| crystal | symmetry | case | theory | remark | substitution energy [eV] |
|---|---|---|---|---|---|
| MgCd5SeTe5 | Pm | sulfur dopant on a tellurium site (site 1 of 5), 1 in every 10 substituted | PET-OMat-S (machine-learned potential) | - | -0.25 |
| RhPdAgIn | F-43m | lithium dopant on a palladium site, 1 in every 8 substituted | r2SCAN meta-GGA | - | -0.05 |
| Ta2S3 | P6322 | antimony dopant on a tantalum site (site 1 of 3), 1 in every 24 substituted | DFT (PBEsol) | - | 4.14 |
| Pd3Ni3In14 | R3m | Pt substituting for Ni, 1 in 6 | DFT (PBEsol) | - | -0.92 |
| Ba7Bi3O2 | I4/mmm | Sb substituting for Bi (9-fold site), 1 in 6 | BEEF-vdW | doubtful: it includes the strain energy of another functional's geometry | -0.30 |
| TaRhNiZn | I-4m2 | tungsten dopant on a tantalum site, 1 in every 8 substituted | HSE06 hybrid DFT | - | 1.86 |
| Sr3Ga2GeSi | C2 | Zn substituting for Ge, 1 in 5 | r2SCAN meta-GGA | - | 1.33 |
| scheelite-type LaAsO4 | - | antimony dopant on an arsenic site, 1 in every 10 substituted | mBEEF | doubtful: it includes the strain energy of another functional's geometry | 0.58 |